[GGA-PBEsol] Ca2Zn3 [Immm], (100) surface, 8.8 Å film: average DOS within approximately ±0.2 eV of the Fermi level = 0.663 states/eV per atom
[PBEsol+SOC] hexagonal GdGa₂ (11-20) surface [No. 191], 6.3 Å film: magnetic moment = 2.4 μ_B/atom
[HSE] cubic IrRhZnSn (110) surface [No. 216], 11.0 Å film (remark: doubtful: it includes the strain energy of another functional's geometry): surface energy γ = 1.3 J/m²
[GFN1-xTB (tight binding)] hexagonal ZrWMo₂S₈ [No. 187], point defect Re(Mo), 1 in 6 (remark: doubtful: it relaxed to a cell whose proportions differ from the given one's by over 8%): average DOS within approximately ±0.4 eV of the Fermi level = 0.341 states/eV per atom
[HSE06+D3(BJ)] monoclinic HfZrVS₆ [No. 8], freestanding sheet, 1 layer: electron affinity = 5.7 eV
[PET-MAD-S 1.6+D3(BJ) (machine-learned potential)] triclinic Cu₂ZnSiS₂Se₂ [No. 1]: average volume per atom = 19 Å3/atom
[r²SCAN+SOC] trigonal Hf₂W₁₀Mo₉C₂₁ [No. 157], close pair: average DOS within approximately ±0.4 eV of the Fermi level = 0.290 states/eV per atom
[r²SCAN] PbHfO3 [P21/m], (010) surface, 8.6 Å film: electron affinity = 2.1 eV
[r²SCAN0] Al2Te5 [P-1]: calculated bandgap = 2.3 eV
[r²SCAN] orthorhombic Zr₃AlS [No. 63], point defect Sᵢ⁰, 30-atom cell: largest atomic shift in the host crystal = 0.489 Å
[rev-vdW-DF2] rhombohedral AcHBrI [No. 160], point defect Cl(Br), 1 in 7: ΔE_sub = -0.3 eV
[r²SCAN] monoclinic ordered InP₀.₆₂₅Sb₀.₃₇₅ [No. 8], point defect Liᵢ⁰, 32-atom cell, from the pure elements (remark: doubtful): defect formation enthalpy ΔH_f = -0.2 eV